Computed values

AlAs [F-43m, no. 216], shear displacement of 1/2[1-10] across the (111) slip plane, shuffle set / HSE06 on r2SCAN geometries (remark: not checked against measurements) / unstable stacking fault energy (relaxed only along the normal) 1240 mJ/m²
TiI₃* on Si/Ti-terminated Ti₅Si₃(0001) / detailed balance with unit sticking on rev-vdW-DF2 (remark: this method missed its lab check on binding energies) / log10 of the desorption rate constant in s⁻¹ (200 °C) -33.7 / log10 of the desorption rate constant in s⁻¹ (300 °C) -24.7 / log10 of the desorption rate constant in s⁻¹ (400 °C) -18.4
gas-phase reaction CoCp(CO) + C6H5OH → CoH(OC6H5)Cp(CO), second reactant: a molecular model of a phenolic hydroxyl; surface modeled: an oxidised carbon mask, or a resist / ωB97M-V//ωB97X-D3(BJ) (remark: not checked against measurements) / activation enthalpy at 298 K (from separated reactants, triplet path) 119.9 kJ/mol
polar o-HfO₂ with 3.12% of the cations replaced by Te, cell and ions relaxed to zero stress, single Hf₃₁TeO₆₄ SQS cell / hybrid DFT (HSE06) (remark: not checked against measurements) / mean optical permittivity 4.48
clean (001)-oriented C54 TiSi₂ surface, C atom (in C8H24N4Ta; bonded to 3 H and N; one of 7 alike) of reacted Ta(NMe2)5 (split into C8H24N4Ta (on Si and Ti) and C2H6N (on Ti)), adsorption density 0.64 nm⁻² / RPBE ΔSCF on r2SCAN+rVV10 geometries (remark: not checked against measurements; the thin slab distorts; the surface is metastable, as it has a lower form; other products may be lower) / core-level C 1s binding-energy shift (relative to C bonded to 3 H and N in gaseous Ta(NMe2)5, after adding the adsorbate-free surface's work function) -1.63 eV
cubic MgO (100) slab model (rock salt, Fm-3m, 7 cation layers, no substrate), 3×3 cell, bare, doped with 1 Ca for Mg per 79 Å² cell, dopants in the second cation layer / r2SCAN+rVV10 (remark: this method missed its lab check) / segregation energy from the film's middle (negative if favorable) -0.050 eV per Ca
Mo(CH2CHCH2)Cp(CO)2 adsorbed on Mo(110) precovered with 4.6 O per nm², supercell area of 1.75 nm² / rev-vdW-DF2 (remark: this method missed its lab check on clean surfaces; it may split as it lands) / change in adsorption energy from the clean surface (positive if weaker) 0.53 eV
HCl adsorbed on bare GaN(10-10), coverage 1.01 per nm², reacted: split into Cl (on Ga) and H (on N), 1 Cl-H bond opened / rev-vdW-DF2//r2SCAN+rVV10 (remark: not checked against measurements) / reactive adsorption energy from the gas (negative if exothermic) -2.88 eV
decomposition of surface-bound CH₃CHCH₂ to surface-bound CH₃CHCH and hydrogen adatom on W(110) / harmonic transition-state theory on optB88-vdW//rev-vdW-DF2 (remark: the same calculation in rev-vdW-DF2 missed its lab check on barriers) / log10 of the forward rate constant in s⁻¹ (200 °C) 11.0 / log10 of the forward rate constant in s⁻¹ (300 °C) 11.4 / log10 of the forward rate constant in s⁻¹ (400 °C) 11.7 / log10 of the backward rate constant in s⁻¹ (300 °C, per site at unit coverages) 4.9 / log10 of the reaction probability per collision from the gas (300 °C) 0.0
tetragonal ZrO₂ (P42/nmc) with Ge on 12.5% of cation sites in a layer-by-layer filling of adjacent cation planes normal to the polar phase's c axis, relaxed lattice, Zr₂₈Ge₄O₆₄ simulation cell / hybrid DFT (HSE06) (remark: not checked against measurements; the tetragonal cell is distorted, and is tetragonal only on average) / shortest edge of the pseudocubic cell 5.036 Å / middle edge of the pseudocubic cell 5.051 Å / longest edge of the pseudocubic cell 5.228 Å
the reactant complex of the gas-phase ligand exchange Si(CH3)3(N(CH3)2) + Zn(C2H5)2 → Si(CH2CH3)(CH3)2(N(CH3)2) + Zn(C2H5)(CH3), singlet / ωB97X-D3(BJ) / Si-C distance (bond that the reaction breaks) 1.87 Å / Si-C Mayer bond order (bond that the reaction breaks) 1.17 / Zn-C distance (bond that the reaction breaks) 1.99 Å / Zn-C Mayer bond order (bond that the reaction breaks) 0.96 / Si-C distance (bond that the reaction forms) 3.89 Å / Si-C Mayer bond order (bond that the reaction forms) 0.00
initially clean m-HfO₂(-111) with an adsorbed HBr density of 1.5 × 10¹⁴ cm⁻², 1.31 nm² supercell / r2SCAN+rVV10 / shift of the vacuum level from the unmodified surface (against the potential deep in the slab) 0.18 eV